DFT results

Alᵢ in alpha-aluminum(III) oxide [#167] (charge -1, C1 symmetry, atom: the defect's Al, with 3 O and 2 Al as neighbours) was studied in PBEsol at r2SCAN's lattice (remark: the structure may be metastable in r2SCAN), where its largest wavenumber from the one-atom partial Hessian (rest of the lattice frozen) equals 519 cm⁻¹.

Within harmonic transition-state theory on optB88-vdW//rev-vdW-DF2, the reaction Ni(acac)2* → Ni(CH3C(O)CHC(CH2)O)(acac)* + H* on Ni/Si-terminated NiSi(111) precovered with 3.9 CH3 per nm² (1.54 nm² cell, acac: acetylacetonate) (remark: the same calculation in rev-vdW-DF2 missed its lab check on clean surfaces' barriers; any barrier to entering the layer is left out; may be too fast, as any rise to the separated fragments isn't counted) is found to have a log10(sr) at 300 °C, with sr the reactive sticking coefficient without blocking by the layer of -3.3.